Computed values

At the SOGGA level, MoPd2 (Cmcm) shows a density of states within about 0.2 eV of the Fermi level of 0.566 states/eV per atom.

According to HISS, the HfTi2VO8(010) surface (Immm) (film thickness 9.8 Å) (remark: doubtful: the run may have ended in a false, metastable or unconverged electronic or spin state) has a density of states within about 0.2 eV of the Fermi level of 0.139 states/eV per atom and a spin polarisation near the Fermi level of 100 %.

According to r2SCAN, the Mn3Co(110) surface (Fm-3m) (film thickness 4.0 Å) has a density of states within about 0.2 eV of the Fermi level of 0.794 states/eV per atom, a spin polarisation near the Fermi level of -48.67 % and a largest spin moment on one atom of 4.110 μB.

At the LDA level, the UAuSn(11-20) surface (P6_3/mmc) (film thickness 5.0 Å) shows a density of states within about 0.2 eV of the Fermi level of 1.714 states/eV per atom, a spin polarisation near the Fermi level of 65.23 % and a largest spin moment on one atom of 2.362 μB.

According to HSE06, TaPt (P4/mmm) has a density of states within about 0.2 eV of the Fermi level of 0.398 states/eV per atom and a mean Fermi velocity of 8.084 10⁵ m/s.

According to HISS, the Ti4NO(110) surface (I4_1md) (film thickness 12.3 Å) has a density of states within about 0.2 eV of the Fermi level of 0.482 states/eV per atom.

At the HISS level, the Co2AgAl(11-20) surface (P-6m2) (film thickness 8.0 Å) shows a density of states within about 0.2 eV of the Fermi level of 0.245 states/eV per atom, a spin polarisation near the Fermi level of -10.22 % and a largest spin moment on one atom of 1.967 μB.

At the HSE12s level, the (100) surface of Ni3Al (Pmmn) (4.0 Å film) shows a density of states within about 0.2 eV of the Fermi level of 0.398 states/eV per atom.